compound  space group  case  method  remark  result
alpha-quartz silicon(IV) oxide  -  carbon-for-oxygen substitution next to a carbon-for-oxygen substitution, charge -1, spin 1/2, about C1 symmetry, nucleus: Si with 3 O at 1.62 to 1.64 Å and 1 C at 1.80 Å, 1.8 Å from the atom with the most spin  PBEsol on HSE06 geometries  -  Voronoi atomic spin population ρ 0.030 electrons
diamond cubic elemental silicon  Fd$\bar{3}$m  zinc substitutional next to an aluminum substitutional, charge 0, spin 1/2, about Cs symmetry, nucleus: Si with 3 Si at 2.32 to 2.37 Å and 1 Zn at 2.39 Å, with the most spin, mean of 2 alike  DD-PBE0 on HSE06 geometries  the cell is far too small for this state  Voronoi atomic spin population ρ 0.098 electrons
rutile tin(IV) oxide  P4$_{2}$/mnm  iron-for-tin substitution, charge 0, spin 2, about D2h symmetry, nucleus: Sn with 6 O at 2.05 to 2.12 Å, 3.7 Å from the atom with the most spin, mean of 4 alike  PBEsol on HSE06 geometries  -  Voronoi atomic spin population ρ 0.002 electrons
monoclinic hafnium dioxide  P2$_{1}$/c  tungsten-for-hafnium substitution, charge +1, spin 1/2, about C1 symmetry, nucleus: Hf with 7 O at 2.04 to 2.28 Å, 3.41 Å from the atom with the most spin  PBEsol on HSE06 geometries  -  Voronoi atomic spin population ρ 0.010 electrons
4H-SiC  P63mc  interstitial C, 4H polytype, charge +1, spin 1/2, about C1 symmetry, nucleus: Si with 4 C at 1.82 to 1.87 Å, 1.82 Å from the atom with the most spin  HSE06  -  Voronoi atomic spin population ρ 0.023 electrons; local s-channel spin population (PAW-sphere projection) 0.003 electrons; p-projected spin magnetization within the atom's PAW sphere 0.005 electrons; d-projected spin magnetization within the atom's PAW sphere 0.009 electrons
beta-Si3N4  P63/m  O on N's site next to P on Si's site, charge -1, spin 1/2, on the N site with 3 Si at a mean 1.73 Å, about C1 symmetry, nucleus: P with 2 N at 1.74 to 1.76 Å, part of the defect and with the most spin  r2SCAN on HSE06 geometries  this charge is never the stable one  Voronoi atomic spin population ρ 0.566 electrons
hafnium(IV) silicate  I4$_{1}$/amd  nitrogen-for-oxygen substitution, charge 0, spin 1/2, about Cs symmetry, nucleus: Si with 3 O at 1.62 Å and 1 N at 1.71 Å, 1.71 Å from the atom with the most spin  DD-PBE0 on HSE06 geometries  -  Voronoi atomic spin population ρ 0.015 electrons
B4 zinc monoxide  -  zinc vacancy next to a fluorine-for-oxygen substitution, charge +1, spin 1, about Cs symmetry, nucleus: F with 3 Zn at 2.05 to 2.06 Å, part of the defect, 3.61 Å from the atom with the most spin  HSE06  -  Voronoi atomic spin population ρ 0.001 electrons; p-projected spin magnetization within the atom's PAW sphere 0.001 electrons
rutile germanium oxide  P4$_{2}$/mnm  germanium vacancy, charge 0, spin 1, about Cs symmetry, nucleus: Ge with 6 O at 1.78 to 2.13 Å, 2.83 Å from the atom with the most spin  DD-PBE0 on HSE06 geometries  a lower, rearranged state exists; the state is in doubt; the ground state is unsure  Voronoi atomic spin population ρ 0.011 electrons
indium gallium zinc oxide  P2/m  manganese-for-gallium substitution, Ga and Zn ordered in rows, charge +1, spin 3/2, about Cs symmetry, nucleus: Mn with 5 O at 1.78 to 2.02 Å, part of the defect and with the most spin  HSE06  -  Voronoi atomic spin population ρ 2.933 electrons; local s-channel spin population (PAW-sphere projection) 0.016 electrons; p-projected spin magnetization within the atom's PAW sphere 0.026 electrons; d-projected spin magnetization within the atom's PAW sphere 2.878 electrons
m-zirconium oxide  -  oxygen vacancy next to a carbon-for-oxygen substitution, charge -1, spin 1/2, on the O site with 4 Zr at a mean 2.21 Å and the O site with 3 Zr at a mean 2.09 Å, about C1 symmetry, nucleus: Zr with 5 O at 2.11 to 2.20 Å and 1 C at 2.12 Å, 4.15 Å from the atom with the most spin  HSE06  -  Voronoi atomic spin population ρ 0.154 electrons; local s-channel spin population (PAW-sphere projection) 0.009 electrons; p-projected spin magnetization within the atom's PAW sphere 0.002 electrons; d-projected spin magnetization within the atom's PAW sphere 0.061 electrons; f-projected spin magnetization within the atom's PAW sphere 0.001 electrons
hexagonal lanthanum(III) oxide  -  oxygen vacancy next to the oxygen vacancy, charge -3, spin 3/2, on the O site with 4 La at a mean 2.39 Å and the O site with 4 La at a mean 2.39 Å, about C2h symmetry, nucleus: La with 7 O at 2.37 to 2.78 Å, 3.8 Å from the atom with the most spin, mean of 2 alike  r2SCAN on HSE06 geometries  the ground state is unsure  Voronoi atomic spin population ρ -0.086 electrons